DFT results

With DFT (r2SCAN), we obtain for NiAgTe (F-43m, #216) a mean Bader basin volume (Ag) of 18.3 Å³, a mean Bader basin volume (Ni) of 12.5 Å³ and a mean Bader basin volume (Te) of 26.0 Å³.
Calculations on NbFeO3F (P21/m, #11) with hybrid DFT (HSE06) yield a sizes of the largest moments within atomic spheres (Fe) of 3.37 μB.
Calculations on Pt3Pd2Ti (Cmmm, #65) with DFT (r2SCAN) yield a colour CIELAB (L*) of 85, a colour CIELAB (a*) of 1, a colour CIELAB (b*) of 0.00 and a colour CIELAB (C*) of 1.
With DFT (r2SCAN), we obtain for AuSi (Cmcm, #63) a calculated band gap of 0.00 eV.
With DFT (r2SCAN), we obtain for Al3GaMg2 (R-3m, #166) a nearest neighbours (Ga–Al) of 2.67 Å and a nearest neighbours (Mg–Al) of 3.14 Å.
With r²SCAN+U, we obtain for CoGaTeO6 (C2/c) a nearest neighbours (Te–O) of 1.92 Å, a nearest neighbours (Ga–O) of 1.97 Å and a nearest neighbours (Co–O) of 2.03 Å.
With r²SCAN+rVV10, we obtain for C8H8K2O8Zn (C2/c, #15) an electron density of states mass of 8.9 m_e, an effective density of conduction states at 300 K of 6.6e+20 per cm³, a distance to the next conduction band of 0.00 eV, a hole mass of 15 m_e, a hole density of states mass of 11 m_e and an effective density of valence states at 300 K of 9.5e+20 per cm³.
Calculations on Ni2GaGe3 (C2221) with DFT (r2SCAN) yield a formation energy of -0.18 eV/atom.
With DFT (r2SCAN), we obtain for SnZn6Y12 (Im-3, #204) a formation energy of -0.30 eV/atom.
With DFT (r2SCAN), we obtain for GaInCu (P4/nmm, #129) a mean Bader charge (Cu) of -0.46 e, a mean Bader charge (In) of 0.26 e and a mean Bader charge (Ga) of 0.20 e.
Calculations on Rb2ZnN12 (Pca21, #29) with DFT (r2SCAN) yield an elastic constant (C44) of 10.6 GPa, an elastic constant (C55) of 7.7 GPa and an elastic constant (C66) of 9.5 GPa.
Calculations on Y2TbTl3Te6 (C2/m, #12) with hybrid DFT (HSE06) (remark: 4f levels left out) yield a calculated band gap of 0.98 eV.